Computed values

tetragonal SrLa2Al2O7 in I4mm, No. 107, temperature: 300 by Boltzmann equation in r²SCAN => κl,avg (300 K, phonon BTE, r2SCAN) 8.07 W/(m K), smallest principal value of the lattice thermal conductivity tensor at 300 K calculated with the r²SCAN functional 5.30 W/(m K), lattice thermal conductivity anisotropy ratio κ_max/κ_min at 300 K (BTE, r2SCAN) 1.80, average phonon linewidth-to-frequency ratio at 300 K from the Boltzmann transport equation with r2SCAN 2.00 %, relative coherence contribution to the lattice thermal conductivity at 300 K (BTE, r2SCAN) 7.58 %
behierite (tantalum borate), temperature: 300, grain: 20 by Boltzmann equation in r²SCAN => κl,avg (300 K, phonon BTE, r2SCAN) 46.09 W/(m K), worst-direction phonon thermal conductivity kph at 300 K (Boltzmann transport, r2SCAN) 43.17 W/(m K), lattice thermal conductivity anisotropy ratio κ_max/κ_min at 300 K (BTE, r2SCAN) 1.20, average phonon linewidth-to-frequency ratio at 300 K from the Boltzmann transport equation with r2SCAN 0.60 %, relative coherence contribution to the lattice thermal conductivity at 300 K (BTE, r2SCAN) 1.00 %, r2SCAN orientationally averaged lattice thermal conductivity κ_lat for 20 nm grains at 300 K 9.1 W/(m K)
tetragonal Ag2AuGe2Si3P6 in I-42m, No. 121, temperature: 300 by Boltzmann equation in r²SCAN => κl,avg (300 K, phonon BTE, r2SCAN) 0.74 W/(m K), worst-direction phonon thermal conductivity kph at 300 K (Boltzmann transport, r2SCAN) 0.74 W/(m K), lattice thermal conductivity anisotropy ratio κ_max/κ_min at 300 K (BTE, r2SCAN) 1.02, average phonon linewidth-to-frequency ratio at 300 K from the Boltzmann transport equation with r2SCAN 4.62 %, relative coherence contribution to the lattice thermal conductivity at 300 K (BTE, r2SCAN) 30.93 %
CaPt3O6 in Cmmm, temperature: 300, grain: 1000 by Boltzmann equation in r²SCAN => κl,avg (300 K, phonon BTE, r2SCAN) 42.59 W/(m K), worst-direction phonon thermal conductivity kph at 300 K (Boltzmann transport, r2SCAN) 35.34 W/(m K), lattice thermal conductivity anisotropy ratio κ_max/κ_min at 300 K (BTE, r2SCAN) 1.42, average phonon linewidth-to-frequency ratio at 300 K from the Boltzmann transport equation with r2SCAN 0.59 %, relative coherence contribution to the lattice thermal conductivity at 300 K (BTE, r2SCAN) 0.38 %, direction-averaged κL (r2SCAN, phonon BTE, 300 K, grain size 1000 nm) 33.29 W/(m K)
sulvanite-type copper vanadium telluride, temperature: 300 by Boltzmann equation in r²SCAN+rVV10 => κl,avg (300 K, phonon BTE, r2SCAN) 6.90 W/(m K), worst-direction phonon thermal conductivity kph at 300 K (Boltzmann transport, r2SCAN) 6.90 W/(m K), lattice thermal conductivity anisotropy ratio κ_max/κ_min at 300 K (BTE, r2SCAN) 1.00, average phonon linewidth-to-frequency ratio at 300 K from the Boltzmann transport equation with r2SCAN 0.80 %, relative coherence contribution to the lattice thermal conductivity at 300 K (BTE, r2SCAN) 1.00 %
CdAl2SnSb4 in I-4, temperature: 300 by Boltzmann equation in r²SCAN => κl,avg (300 K, phonon BTE, r2SCAN) 10.89 W/(m K), worst-direction phonon thermal conductivity kph at 300 K (Boltzmann transport, r2SCAN) 10.05 W/(m K), lattice thermal conductivity anisotropy ratio κ_max/κ_min at 300 K (BTE, r2SCAN) 1.13, average phonon linewidth-to-frequency ratio at 300 K from the Boltzmann transport equation with r2SCAN 0.69 %, relative coherence contribution to the lattice thermal conductivity at 300 K (BTE, r2SCAN) 0.45 %
monoclinic Al2Si2O7 in C2/c, No. 15, temperature: 300 by Boltzmann equation in r²SCAN => κl,avg (300 K, phonon BTE, r2SCAN) 21.33 W/(m K), smallest principal value of the lattice thermal conductivity tensor at 300 K calculated with the r²SCAN functional 19.9 W/(m K), lattice thermal conductivity anisotropy ratio κ_max/κ_min at 300 K (BTE, r2SCAN) 1.19, average phonon linewidth-to-frequency ratio at 300 K from the Boltzmann transport equation with r2SCAN 0.75 %, relative coherence contribution to the lattice thermal conductivity at 300 K (BTE, r2SCAN) 2.56 %
monoclinic Sr2MgNiMn4O12 in C2/m, No. 12, temperature: 300 by Boltzmann equation in r²SCAN (remark: without scattering by spins) => κl,avg (300 K, phonon BTE, r2SCAN) 13.24 W/(m K), smallest principal value of the lattice thermal conductivity tensor at 300 K calculated with the r²SCAN functional 5.62 W/(m K), κph anisotropy (most conductive over least conductive direction) at T = 300 K in r2SCAN 3.1
cubic Au3TaTe4 in P-43m, No. 215, temperature: 300 by Boltzmann equation in r²SCAN+rVV10 => κl,avg (300 K, phonon BTE, r2SCAN) 1.83 W/(m K), worst-direction phonon thermal conductivity kph at 300 K (Boltzmann transport, r2SCAN) 1.83 W/(m K), lattice thermal conductivity anisotropy ratio κ_max/κ_min at 300 K (BTE, r2SCAN) 1.00, average phonon linewidth-to-frequency ratio at 300 K from the Boltzmann transport equation with r2SCAN 2.93 %, relative coherence contribution to the lattice thermal conductivity at 300 K (BTE, r2SCAN) 2.66 %
tetragonal Tl2In4Ga4Te19 in P-4, No. 81, temperature: 300 by Boltzmann equation in r²SCAN => κl,avg (300 K, phonon BTE, r2SCAN) 0.42 W/(m K), average phonon linewidth-to-frequency ratio at 300 K from the Boltzmann transport equation with r2SCAN 4.23 %, relative coherence contribution to the lattice thermal conductivity at 300 K (BTE, r2SCAN) 26.26 %
tetragonal AlC2P in I-42d, No. 122, temperature: 300, grain: 20 by Boltzmann equation in r²SCAN => κl,avg (300 K, phonon BTE, r2SCAN) 233.31 W/(m K), worst-direction phonon thermal conductivity kph at 300 K (Boltzmann transport, r2SCAN) 220.16 W/(m K), lattice thermal conductivity anisotropy ratio κ_max/κ_min at 300 K (BTE, r2SCAN) 1.09, average phonon linewidth-to-frequency ratio at 300 K from the Boltzmann transport equation with r2SCAN 0.20 %, relative coherence contribution to the lattice thermal conductivity at 300 K (BTE, r2SCAN) 0.00 %, r2SCAN orientationally averaged lattice thermal conductivity κ_lat for 20 nm grains at 300 K 22.8 W/(m K)
trigonal BaCu2SnTe2Se2 in P3_121, No. 152, temperature: 300 by Boltzmann equation in r²SCAN+rVV10 => κl,avg (300 K, phonon BTE, r2SCAN) 0.98 W/(m K), worst-direction phonon thermal conductivity kph at 300 K (Boltzmann transport, r2SCAN) 0.95 W/(m K), lattice thermal conductivity anisotropy ratio κ_max/κ_min at 300 K (BTE, r2SCAN) 1.05, average phonon linewidth-to-frequency ratio at 300 K from the Boltzmann transport equation with r2SCAN 3.67 %, relative coherence contribution to the lattice thermal conductivity at 300 K (BTE, r2SCAN) 18.11 %
ZrGeO4 in I41/a, temperature: 300 by Boltzmann equation in r²SCAN => κl,avg (300 K, phonon BTE, r2SCAN) 13.29 W/(m K), smallest principal value of the lattice thermal conductivity tensor at 300 K calculated with the r²SCAN functional 9.70 W/(m K), lattice thermal conductivity anisotropy ratio κ_max/κ_min at 300 K (BTE, r2SCAN) 1.57, average phonon linewidth-to-frequency ratio at 300 K from the Boltzmann transport equation with r2SCAN 1.10 %, relative coherence contribution to the lattice thermal conductivity at 300 K (BTE, r2SCAN) 3.00 %
Al2SiO4F2 in P42/mnm, temperature: 300, grain: 20 by Boltzmann equation in r²SCAN => κl,avg (300 K, phonon BTE, r2SCAN) 24.53 W/(m K), worst-direction phonon thermal conductivity kph at 300 K (Boltzmann transport, r2SCAN) 22.98 W/(m K), lattice thermal conductivity anisotropy ratio κ_max/κ_min at 300 K (BTE, r2SCAN) 1.10, average phonon linewidth-to-frequency ratio at 300 K from the Boltzmann transport equation with r2SCAN 0.76 %, relative coherence contribution to the lattice thermal conductivity at 300 K (BTE, r2SCAN) 2.81 %, r2SCAN orientationally averaged lattice thermal conductivity κ_lat for 20 nm grains at 300 K 11.0 W/(m K) [lab value: Al2SiO4F2 (topaz, Pnma): thermal conductivity 23.4 W/(m K) (273 K, mineral)]
TlBiTeSe in R3m, temperature: 300 by Boltzmann equation in r²SCAN+rVV10 => κl,avg (300 K, phonon BTE, r2SCAN) 1.01 W/(m K), worst-direction phonon thermal conductivity kph at 300 K (Boltzmann transport, r2SCAN) 0.83 W/(m K), lattice thermal conductivity anisotropy ratio κ_max/κ_min at 300 K (BTE, r2SCAN) 1.33, average phonon linewidth-to-frequency ratio at 300 K from the Boltzmann transport equation with r2SCAN 5.27 %, relative coherence contribution to the lattice thermal conductivity at 300 K (BTE, r2SCAN) 13.16 %
PtSn2O6 in P42/mnm, temperature: 300 by Boltzmann equation in r²SCAN => κl,avg (300 K, phonon BTE, r2SCAN) 35.30 W/(m K), smallest principal value of the lattice thermal conductivity tensor at 300 K calculated with the r²SCAN functional 29.8 W/(m K), lattice thermal conductivity anisotropy ratio κ_max/κ_min at 300 K (BTE, r2SCAN) 1.56, average phonon linewidth-to-frequency ratio at 300 K from the Boltzmann transport equation with r2SCAN 0.58 %, relative coherence contribution to the lattice thermal conductivity at 300 K (BTE, r2SCAN) 0.98 %